DFT results

DD-PBE0 on HSE06 geometries predicts that the C(i) defect in monoclinic hafnium dioxide (charge +3, spin 1/2, about C1 symmetry, nucleus: Hf with 7 O at 2.01 to 2.33 Å, 4.52 Å from the atom with the most spin) (remark: this charge is never the stable one) has a spin density integrated over the atom's Voronoi cell of 0.005 electrons. PBE0-D3(BJ)//ωB97X-D3(BJ) predicts that the gas-phase ligand exchange SiH3N(CH3)2 + Al(CH3)3 → SiH3CH3 + Al(N(CH3)2)(CH3)2 (remark: not checked against measurements) has an enthalpy change of the reaction at 298 K of -49.3 kJ/mol. r2SCAN-D4//ωB97X-D3(BJ) gives the gas-phase proton-transfer reaction TaBr5 + CH3OH → Ta(CH3O)Br4 + HBr (remark: the same calculation in ωB97M-V missed its lab check on transition metals' reaction enthalpies) an enthalpy change of the reaction at 298 K of -43.2 kJ/mol. ωB97X-D3(BJ) gives the gas-phase oxidative addition Ir(EtCp) + SiH2Cl2 → Ir(SiH2Cl)(EtCp)Cl a distance in the product between the formerly bonded Si and Cl atoms of 3.13 Å, a residual Si···Cl Mayer bond order in the product after cleavage of that bond of 0.05, a d(Ir–Si) of the new bond in the product of 2.34 Å, a Mayer's bond order for the new iridium-silicon bond in the reaction product of 0.97, a d(Ir–Cl) of the new bond in the product of 2.26 Å and a Mayer's bond order for the new iridium-chlorine bond in the reaction product of 0.90. vdW-DF2 predicts that OH adsorbed on the bare (0001) facet of Co (undissociated, 1.19 molecules/nm²) (remark: the same calculation in r2SCAN+rVV10 missed its lab check) has an Ead (negative values indicate attraction to the surface) of -3.22 eV. harmonic transition-state theory on r2SCAN+rVV10//rev-vdW-DF2 gives the reaction HBr* + O* → OH* + Br* on Si-terminated hexagonal MoSi2(10-11) (remark: the same calculation in rev-vdW-DF2 missed its lab check on barriers; the surface itself rearranges) a log10 of the reverse rate constant in s⁻¹ at 300 °C, per site at unit coverages of -0.5. DFT-r2SCAN gives the Zn(La) defect in A-lanthanum(III) oxide (total spin moment of 3 μB in the +2 charge state and 2 μB in the +1 charge state) (remark: the same atoms are lower as another defect; the spin is unsure; one charge would lose its carrier to a band) a mass-weighted structural difference ΔQ = (Σ mi ΔR_i²)^½ between charge states +2 and +1 of 8.66 amu^½ Å and a max. atomic displacement, +2/+1 of 0.95 Å. DFT (LDA) gives aluminum–gadolinium co-doped tetragonal ZrO2 (P42/nmc), on 3.12% and 3.12% of cation sites respectively, with 1.56% of O sites vacant as compensation (zero stress, one Zr30AlGdO63 special quasirandom structure (SQS)) (remark: not checked against measurements) a pseudocubic short-axis length of 5.035 Å, an intermediate-length cell edge in the pseudocubic setting of 5.039 Å and a longest edge of the pseudocubic cell of 5.104 Å. DFT (LDA) predicts that wurtzite ZnO with Mg on 50% of the cation sites ((0001) film at -3% biaxial strain, one quasi-random Zn24Mg24O48 cell) (remark: not checked against measurements) has a kt^2 of 6.7 %. LAK on r2SCAN geometries gives an In atom (bonded to 6 O; 3.65 Å from the defect) at interstitial H (charge +1; as a hydroxyl; nearest metals Zn at 2.4 Å, In at 2.7 Å, Ga at 2.8 Å, In at 2.8 Å and Zn at 3.0 Å) in a-InGaZnO (In:Ga:Zn = 5:1:3) (remark: such values missed their lab check, which had only other elements; a learned potential made the glass) a ¹¹⁵In nuclear quadrupole coupling constant (C_Q) of -166 MHz. rev-vdW-DF2 gives one W atom filling a single Ti vacancy 4.0 Å beneath the Al-terminated (110) facet of Al3Ti (remark: this method missed its lab check on pure metals) an E_sub (W replacing Ti, solid W and Ti as references) of 0.69 eV. DFT-PBEsol predicts that the vacancy-mediated Al self-diffusion jump in IrAl3 [P6_3/mmc] (2.76 Å hop from the Al 4f site to a symmetry-equivalent site, Δr = (0.33, 0.67, -0.16) in fractional coordinates) (remark: not checked against measurements; the lattice has imaginary phonons in one or more functionals) has a forward hop barrier of 0.00 eV.